T2-Ta5SiB2
functional: DFT-r2SCAN
smallest cell that fits AlN(0001) within 2%: 67 Å²
strain at the best simple match to AlN(0001): 13.4 %

Ti8N5 (space group #115)
functional: DFT-r2SCAN
smallest cell that fits AlN(0001) within 2%: 226 Å²

Ti4N (space group Cmmm)
functional: DFT-r2SCAN
smallest cell that fits AlN(0001) within 2%: 226 Å²
strain at the best simple match to AlN(0001): 3.0 %

Ta4GaSi (space group #97)
functional: DFT-r2SCAN
smallest cell that fits AlN(0001) within 2%: 100 Å²
strain at the best simple match to AlN(0001): 5.9 %